Computed values

[HSE06-D3(BJ)//r2SCAN+rVV10 with a ωB97M-V cluster correction] Si(111):H, reaction SnCl4(g) + H* → SnCl3* + HCl(g) (exchange with a surface group; the two bonds swap partners) at a surface Si atom, slab area 1.15 nm² per cell (remark: not checked against measurements; other bonds change too): activation barrier (from the adsorbed state) = 2.01 eV, transition-state energy (relative to the separated reactants) = 1.57 eV, reverse barrier (from the adsorbed products) = 2.18 eV, overall barrier (largest rise from any state to a later one, desorption included) = 2.01 eV